Within r2SCAN, WMo2GeSi5 (Cm) (-1.2% uniaxial strain along [010]) is found to have a calculated electronic band gap of 0.00 eV.
Within PBE0@PBE, ordered In0.125Ga0.625Al0.25S (No. 156) (using the InGa5Al2Se8 cell parameters) is found to have a calculated Eg^dir of 2.164 eV.
W6FeNi (No. 200) was studied in PBE, where its electronic DOS in a window of about ±0.2 eV centered on the Fermi energy equals 0.914 states/eV per atom, its spin polarisation near the Fermi level equals 6.19 % and its max. atomic spin moment ms equals 1.771 μB.
MnVO4 (No. 14) (+2.4% biaxial strain parallel to (010), zero out-of-plane strain) was studied in LDA, where its net magnetization equals 0.64 μB/atom.
CsSbI4 (No. 65) was studied in TPSS, where its calculated Eg^dir equals 1.560 eV.
Within PET-OMAD-S (machine-learned potential), PbHgS2 (No. 140) is found to have a heat of formation of -0.25 eV/atom.
GeSi2O6 (No. 5) was studied in HSE06, where its calculated Eg^dir equals 6.691 eV.
Au2P3 (No. 12) (ε = +4.5% along [001], all other strain components zero) was studied in r2SCAN, where its average nearest-neighbor distance equals 2.292 Å, its shortest P nearest-neighbour distance equals 2.235 Å and its maximum first-shell P–neighbour separation r_max equals 2.378 Å.
Within PET-OMat-S (machine-learned potential), NiAl (No. 166) ((0001) in-plane biaxial strain of -0.8%) is found to have a minimum optical phonon frequency ω_min at the Γ point (imaginary modes negative) of 192.0 cm^-1.
Within r2SCAN, ordered Mg0.25Cd0.375Hg0.375Te (No. 16) is found to have a heat of formation of -0.54 eV/atom.
GaSb2P3 (No. 119) was studied in PET-OMAD-S (machine-learned potential) (remark: without LO-TO splitting), where its highest Γ-point phonon frequency equals 346 cm^-1.
Within r2SCAN, LaAlTa2O8 (No. 3) is found to have a direction-averaged hole mass mh (harmonic mean) of 2.232 m0.
Within PBEsol, ReMoO6 (No. 25) (ε = -4.5% along [010], all other strain components zero) is found to have a calculated electronic band gap of 0.00 eV.
Within HSE06, Na2Pt (No. 194) (+1.5% biaxial strain parallel to (10-10), zero out-of-plane strain) (remark: doubtful: the step to a band edge, which was taken from another method's bands, may not hold here) is found to have a calculated electronic band gap of 0.00 eV.
When unstrained AlSb (zincblende, F-43m) is measured, the band gap is 1.6 eV (0 K). AlSb ((001) in-plane biaxial strain of -1.5%) was studied in GW (G0W0@PBE), where its calculated electronic band gap equals 1.50 eV.
ordered YIn0.5Ga0.5Se3 (No. 187) (at a pressure of 16 GPa) was studied in PBEsol, where its volume equals 22.6 Å³ per atom.